Simulation summary

With r2SCAN+rVV10 on rescaled r2SCAN geometries, we obtain for an interstitial helium atom in tantalum metal (P4₂/mnm, tetragonal) (p(He) = 1 bar, compound formation neglected) (remark: not checked against measurements) a log10 of the solubility in He atoms per host atom (100 °C) of -49.4, a log10 of the solubility in He atoms per host atom (400 °C) of -30.2 and a log10 of the solubility in He atoms per host atom (800 °C) of -21.3. Calculations on the gas-phase oxidative addition Mo(EtCp)2 + CH3OH → MoH(CH3O)(EtCp)2 with transition-state theory with Eckart tunneling on ωB97M-V//ωB97X-D3(BJ) (remark: this method missed its lab check on rates; needs a change of spin, so may be far slower; another path, which needs no crossing of spins, may set the rate; may be far slower at low pressure) yield a log10 of the reaction probability per collision (100 °C, singlet path, high-pressure limit) of -14.3, a log10 of the reaction probability per collision (200 °C, singlet path, high-pressure limit) of -12.8, a log10 of the reaction probability per collision (300 °C, singlet path, high-pressure limit) of -11.7 and a log10 of the reaction probability per collision (400 °C, singlet path, high-pressure limit) of -10.9. With HSE06 ΔSCF on r2SCAN geometries, we obtain for a Zn atom (neighbours O at 1.85, 1.97, 1.99 and 2.07 Å; nearest metal Ga at 2.79 Å) in amorphous oxide with a metal composition of In:Ga:Zn = 1:4:1 (quenched structure 7, no defects) (remark: not checked against measurements; a learned potential made the glass) a core-level Zn 2p binding-energy shift (relative to its element's mean in the defect-free film) of 0.21 eV. With binary-encounter-Bethe (BEB) theory on G0W0 levels//ωB97X-D3(BJ), we obtain for gaseous Te(iPr) (name: isopropyltellurium) (remark: not checked against measurements; a structure keeps a stray imaginary mode) a total electron-impact ionization cross section at 8 eV of 0.0370 Å², a total electron-impact ionization cross section at 10 eV of 0.863 Å², a total electron-impact ionization cross section at 12 eV of 2.03 Å², a total electron-impact ionization cross section at 15 eV of 3.93 Å², a total electron-impact ionization cross section at 20 eV of 7.29 Å² and a total electron-impact ionization cross section at 30 eV of 11.7 Å². Calculations on interstitial Ir in Ta5N6 (P63/mcm) with r²SCAN yield a Bader charge of Ir of -0.18 e, a magnetic moment of Ir of 0 μB, a relaxation volume of 16.6 Å³, a shortest Ir-N distance of 1.98 Å and a shortest Ir-Ta distance of 2.57 Å. With RPBE-D3//r2SCAN+rVV10, we obtain for acetic acid adsorbed on fluorinated bixbyite Y2O3(111), with 9.3 F per nm² (coverage 0.52 per nm², intact) (remark: not checked against measurements; one of several forms of this termination; at best metastable, as a reacted form is lower in r2SCAN+rVV10) an adsorption energy (negative if bound) of -0.88 eV. Calculations on tris(dimethylamido)(cyclopentadienyl)hafnium on pristine rhodium (111) (adsorbed without dissociation, 1.01/nm²) with vdW-DF2 (remark: partly dissociated, with a bond stretched by over 18%) yield a shortest bond from adsorbate Hf to surface Rh of 2.69 Å. Calculations on ruthenium on a lattice site in germanium-I (at the measured lattice, charge -1, spin 1/2, about C3v symmetry, nucleus: Ru with 4 Ge at 2.34 to 2.37 Å, part of the defect and with the most spin) with PBEsol on HSE06 geometries (remark: transition-metal guests' couplings missed their lab check; sensitive to the k-mesh; rough, as it's sensitive to the k-mesh; the orbital term is left out, and may be large) yield an isotropic ¹⁰¹Ru hyperfine coupling a of 3.26 MHz and an axial ¹⁰¹Ru hyperfine coupling b (A∥ = a + 2b) of -13.2 MHz.